Computed values

The O primary knock-on atom (PKA) in MgO in Fm-3m (PKA bonded to 6 Mg, 184-atom supercell, T = 0 K, recoil about 3° off [100] and 3° from the direction to a bonded neighbor, impact parameter 0.1 Å with the Mg atom 2.1 Å ahead, single trajectory at a PKA energy of 106 eV) was studied in r2SCAN molecular dynamics, where its number of vacant Mg sites left equals 1, its number of vacant O sites left equals 0.00, its number of atoms left out of place (interstitial, shifted or on another element's site) equals 1, its number of atoms that took a like atom's site equals 1 and its final distance of the struck atom from its site equals 0.1 Å.
Within a collision-limit estimate on ωB97M-V//PBE0-D3(BJ), the gas-phase reaction FeCpI(CO)2 → FeCp(CO)2 + I (remark: not checked against measurements; unsure, as CCSD(T) disagrees) is found to have a log10 of an upper bound on the high-pressure rate constant in s⁻¹ (200 °C) of -3.6, a log10 of an upper bound on the high-pressure rate constant in s⁻¹ (300 °C) of 0.0 and a log10 of an upper bound on the high-pressure rate constant in s⁻¹ (400 °C) of 2.6.
Within rev-vdW-DF2, star-C4 adsorbed on Ir(111) (star-C4: three bare carbon atoms around a fourth) is found to have a shortest bond from adsorbate C to surface Ir of 2.04 Å and a C-C bond length within the adsorbate of 1.53 Å.
the Rh–Pb pair (neutral atoms, isolated) (lowest potential curve found, separated-atom asymptote set to zero) was studied in scalar-relativistic CCSD(T) (remark: not checked against measurements; lacks spin-orbit coupling, which matters here), where its interaction energy (1.8 Å apart) equals 6.160 eV, its interaction energy (2 Å apart) equals 0.086 eV and its interaction energy (2.2 Å apart) equals -2.190 eV.
gaseous Ga(iPr)3⁻ (doublet, anion of: triisopropylgallium) was studied in ωB97X-D3(BJ), where its Hirshfeld charge on the Ga atom equals 0.11 e, its Hirshfeld charge on each isopropyl ligand equals -0.37 e, its Hirshfeld spin population on the Ga atom equals 0.66 and its Hirshfeld spin population on each isopropyl ligand equals 0.12.
the aqueous cleavage of the Si-N bond of Si(NH2)3-NHSi(CH3)3 (a cluster model of SiCN) by H3PO4 (3 further explicit waters, etchant at 1 mol/L, associative path) was studied in ωB97M-V/SMD//B3LYP-D4 (remark: this method missed its lab check), where its electronic energy of the third intermediate relative to the separated reactants (adduct) equals -150.3 kJ/mol, its electronic energy of the fourth transition state relative to the separated reactants (H transfer) equals -133.2 kJ/mol, its electronic energy of the fourth intermediate relative to the separated reactants (adduct) equals -155.0 kJ/mol, its electronic energy of the fifth transition state relative to the separated reactants (H transfer) equals -140.1 kJ/mol, its electronic energy of the fifth intermediate relative to the separated reactants (adduct) equals -151.8 kJ/mol and its electronic energy of the sixth transition state relative to the separated reactants (Si-O forms) equals -115.9 kJ/mol.
Within DFT (LDA), the Ruddlesden-Popper phase Sr<sub>4</sub>Ti<sub>3</sub>O<sub>10</sub> ((001) film at +3% biaxial strain, space group Aea2, the ideal Ruddlesden-Popper cell's axes a ≤ b, single domain at 0 K and fixed strain) (remark: the same calculation in r2SCAN+rVV10 missed its lab check; the Ruddlesden-Popper cell can't hold tilts that may lower it; the cell is polar, so this may be a frozen ferroelectric's response) is found to have a lowest principal static permittivity of 25.3, a middle principal static permittivity of 45.2 and a highest principal static permittivity of 68.2.
an unsupported 3-cation-layer ZrO<sub>2</sub> (112) slab cleaved from the tetragonal P42/nmc phase (orientation given in the axes of a 3.6 × 3.6 × 5.2 Å cell, both faces clean, constrained to its original symmetry) was studied in HSE06 on r2SCAN+rVV10 geometries (remark: not checked against measurements; keeps its phase only while its symmetry is held; the k-mesh can miss a band edge), where its electron affinity (from the bulk band edge, mean of both faces) equals 1.47 eV.
Within DFT (r2SCAN), wurtzite GaN containing 33.3 at.% indium relative to total cations ((0001) epitaxial film, -1% biaxial strain, alloy modeled by one Ga<sub>32</sub>In<sub>16</sub>N<sub>48</sub> SQS) (remark: not checked against measurements) is found to have an electromechanical coupling kt² of 1.7 %.
Ti<sub>2</sub>Rh in I4/mmm was studied in PBEsol + Boltzmann transport (remark: the same calculation in r2SCAN missed its lab check), where its phonon-limited resistivity at 673 K (along a) equals 21.2 μΩ cm, its phonon-limited resistivity at 673 K (along c) equals 37.9 μΩ cm and its phonon-limited resistivity at 673 K (averaged over directions) equals 24.8 μΩ cm.
SiCl<sub>4</sub> on the bare (110) surface of rutile SnO<sub>2</sub> (0.78 intact molecules per nm²) was studied in r2SCAN+rVV10 (remark: not checked against measurements; depends on the slab's thickness; at best metastable, as a reacted form is lower in r2SCAN+rVV10), where its adsorption energy (negative if bound) equals -0.92 eV.
Within HSE06 ΔSCF on r2SCAN geometries, a Ga atom (neighbours O at 1.85, 1.91, 1.93, 1.95 and 1.96 Å; nearest metal Ga at 2.94 Å; 2.54 Å from the defect) at interstitial H (charge +1; as a hydroxyl; nearest metals Ga at 2.5 Å, Ga at 2.6 Å, In at 2.7 Å, In at 3.0 Å and In at 3.0 Å) in amorphous In-Ga oxide (In:Ga = 1:1) (remark: not checked against measurements; a learned potential made the glass; without the cell's charged background, about 0.2 eV higher per unit of positive charge) is found to have a core-level Ga 2p binding-energy shift (relative to its element's mean in the defect-free film) of -0.19 eV.
A free-standing 0.5 nm thick (001) film of TiSi in Pnma (8 atomic layers, both faces Si/Ti-terminated and cut 1.13 Å above the next Si/Ti layer, 300 K, current along [010]) was studied in RPBE on rescaled r2SCAN geometries (remark: not checked against measurements), where its ballistic conductance per width equals 4.72 G₀/nm, its ballistic conductance per cross-sectional area equals 0.726 ×10¹⁵ S/m², its ratio to the bulk's ballistic conductance per area equals 2.88 and its ratio to the bulk's conductivity (at the same constant relaxation time) equals 2.75.
substitutional Cr on the Mo site next to S vacancy in freestanding 2H-MoS<sub>2</sub> monolayer was studied in rev-vdW-DF2 (remark: such values missed their lab check), where its transition level above valence band (-1/-2) equals 2.56 eV, its transition level below conduction band (-1/-2) equals -0.83 eV and its transition level relative to the vacuum level (-1/-2) equals -3.60 eV.
gaseous WCpH (name: (cyclopentadienyl)hydridotungsten) was studied in ωB97X-D3(BJ), where its shortest W-C distance (center to ligand) equals 2.131 Å, its longest W-C distance (center to ligand) equals 2.310 Å, its W-H distance (center to ligand) equals 1.814 Å and its Cp-W-H angle equals 171 degrees.
Within B3LYP-D4/C-PCM, the first transition state for Ge–O bond cleavage in GeCl<sub>3</sub>-OGeH<sub>3</sub> (GeO<sub>2</sub> cluster model) by HF in water (3 further explicit waters, etchant at 1 mol/L, associative path; at this point: Ge-F forms and 2 H transfers) is found to have a Ge-O distance (bond to the leaving group) of 1.751 Å, a magnitude of the imaginary frequency of 184 cm-1, a Ge-F distance (forming bond) of 2.407 Å and an angle between the forming bond and the bond to the leaving group of 80 degrees.
A C atom (bonded to 2 H, C and Al; C-C 1.53 Å, C-Al 1.96 Å) of intact adsorbed AlEt3 on bare amorphous InGaZnO<sub>4</sub> substrate (surface coverage 0.86 nm⁻²) was studied in HSE06 ΔSCF on r2SCAN+rVV10 geometries (remark: not checked against measurements; one small patch, and a learned potential made the glass; at best metastable, as a reacted form is lower), where its core-level C 1s binding-energy shift (relative to C bonded to 2 H, C and Al in gaseous AlEt3) equals -0.17 eV.
HF<sub>2</sub>⁻ attack on the germanium model cluster Ge(GeH<sub>3</sub>)F<sub>2</sub>-H in water with cleavage of the Ge–H bond (associative alternative to the lowest reaction path identified, at 1 M etchant with 3 more explicit waters) was studied in LC-ωPBE-D3(BJ)/SMD//B3LYP-D4 (remark: this method missed its lab check; rough, as a constrained structure stands in for a saddle; ωB97M-V's barriers for Ge and SiGe are far above those from measured etch rates), where its Gibbs energy barrier at 25 °C (largest rise from the reactants or any minimum reached first) equals 128.0 kJ/mol.
Within rev-vdW-DF2, the dissociation of adsorbed Ta(NH<sub>3</sub>)Br<sub>3</sub> to adsorbed TaBr<sub>3</sub> and NH<sub>3</sub> on N-terminated ε-TaN(10-11) (remark: this method missed its lab check) is found to have an activation barrier from the adsorbed reactant of 0.89 eV.
cobalt interstitial in amorphous HfO<sub>2</sub> (in charge state +1, E<sub>F</sub> = (E<sub>VBM</sub> + E<sub>CBM</sub>)/2, averaged over the most favourable site per cell) was studied in DD-PBE0 on r2SCAN geometries (remark: not checked against measurements; a learned potential made the glass), where its solution energy (against a free Co atom) equals -2.97 eV.
Within RPBE on r2SCAN geometries, 1/2[1-11](110) slip in MoSi<sub>2</sub> in I4/mmm (interlayer gap 2.20 Å at the cut, pre-compressed by 3% along the slip-plane normal, stress held constant and its work counted) (remark: not checked against measurements) is found to have a unstable stacking fault energy (relaxed only along the normal) of 2440 mJ/m².
Within r2SCAN+rVV10, the etch step *OH + *OH → *O + H2O(g) (H2O forming from OH and a neighbouring OH; once the site has reacted with 2 HCl) on bare tetragonal SrTiO3(001), SrO-ended (1.21 nm² cell) (remark: not checked against measurements; the product is barely a minimum) is found to have a desorption energy of the gaseous product of 1.11 eV.
Within rev-vdW-DF2 on r2SCAN+rVV10 geometries, the reaction Al-O + H2 → Al-H + H-O of one molecule with one Al-O bond in non-crystalline Al<sub>2</sub>O<sub>3</sub> (scission of a representative 1.79 Å bond, with 5 O around the attacked aluminum and 3 Al around the leaving oxygen, whose other bonds lie 121° and 129° from it) (remark: barely checked against measurements; a learned potential made the glass; probably about 0.2 eV too low, to judge by coupled cluster on molecules; the search is unsure in glasses with a metal; includes the molecule's move from another atom, where it may react more easily; the attacked bond doesn't fully break; a higher saddle may lie on the way) is found to have an activation barrier (from the molecule's lowest state beside the bond) of 1.65 eV.
Within rev-vdW-DF2 on r2SCAN+rVV10 geometries, the reaction P=O + NH3 → P(NH2)-OH of one molecule with one P=O bond in phosphosilicate glass with one P to eight Si (modelled as Si32P4O74) (at one 1.45 Å bond picked for a low transition state, with the attacked P bonded to 4 O, and the double bond's O to 1 P) (remark: not checked against measurements; the glass is a bond-switching model; other bonds change too) is found to have an energy of the molecule beside the bond before it reacts (relative to the free gas and the empty glass) of -0.42 eV.
Within rev-vdW-DF2, adsorbed OH on the Ni/Si-terminated (111) surface of NiSi (in-plane cell area 1.16 nm²) (remark: the surface itself rearranges; lies above a mixture of thinner and denser layers in rev-vdW-DF2; may be far too high, as forms that rebuild the surface were set aside) is found to have a work function (13.0 per nm²) of 4.71 eV and a mean Bader charge per adsorbate (13.0 per nm²) of -0.79 e.
Within PBEsol on r2SCAN+rVV10 geometries, anatase TiO2 with 2 B for Ti and 1 O vacancy in 12 formula units (lowest arrangement found, stress-free, space group P1, the ideal anatase cell's axes a ≤ b) (remark: this method missed its lab check) is found to have an optical permittivity along a of 5.74, an optical permittivity along b of 5.66 and an optical permittivity along c of 5.35.
Within ωB97M-V//r2SCAN+rVV10, tetrakis(dimethylamido)hafnium adsorbed on a full inhibitor layer of 2,2,6,6-tetramethyl-3,5-heptanedione (enol) (bound by Hthd + OH* → C11H19O2* + H2O; 1.4 per nm²), less one molecule per cell, on amorphous SiO2 with 4.1 OH per nm² (1.45 nm² cell) (remark: not checked against measurements; one patch of a glass that a learned potential made; the slab has a lower form) is found to have a molecular adsorption energy (negative if bound) of -1.31 eV.
Within one-shot HSE06 on r2SCAN+rVV10 orbitals and geometries, a substrate-free HfO<sub>2</sub> film 8 cation layers thick, cut parallel to the (110) plane of the monoclinic P21/c crystal (NH<sub>3</sub> uptake: 3 per 38 Å² per face) (remark: not checked against measurements; some molecules are loosely bound and turn easily; sensitive to the arrangement of H) is found to have a change in ionisation energy from the bare film (from the bulk band edge, mean of both faces) of -0.71 eV.
the first intermediate in the aqueous cleavage of the Si-O bond of Si(OSiH3)3-OH (a cluster model of SiO2) by F⁻ with NH4⁺ (3 further explicit waters, etchant at 1 mol/L, its parts already together, associative path; at this point: adduct) was studied in B3LYP-D4/C-PCM, where its Si-O distance (bond to the leaving group) equals 1.684 Å, its Si-F distance (new bond) equals 1.756 Å and its angle between the new bond and the bond to the leaving group equals 87 degrees.
F trapped at a vacancy of Ti in Ti2N in P42/mnm (F next to 5 Ti and 2 N, including the vacancy's formation, F taken from HF with release of H2, removed Ti referred to the pure element) was studied in PBEsol on rescaled r2SCAN geometries (remark: not checked against measurements), where its solution energy (without zero-point energy) equals 3.00 eV and its solution energy (with zero-point energy from r2SCAN) equals 2.94 eV.
the gas-phase dissociative electron attachment e⁻ + AlH(OEt) → Al(OEt) + H⁻ was studied in PBE0-D3(BJ)//ωB97X-D3(BJ) (remark: not checked against measurements), where its thermochemical threshold energy at 0 K equals 0.89 eV.
Within HSE06 on r2SCAN geometries, an O atom (bonded to 2 In and 1 Zn; to 3 In and 1 Zn without the defect; 1.61 Å from the defect) at an O vacancy holding two H (charge +2; as one H on metal and a hydroxyl; the missing O was bonded to 2 In, 1 Ga and 1 Zn; nearest metals In at 1.6 Å, Ga at 2.4 Å, In at 2.5 Å, Zn at 2.8 Å and In at 3.7 Å) in amorphous In-Ga-Zn oxide (In:Ga:Zn = 4:1:1) (remark: such values missed their lab check; a learned potential made the glass) is found to have a quadrupole coupling C_Q of ¹⁷O of -2.34 MHz.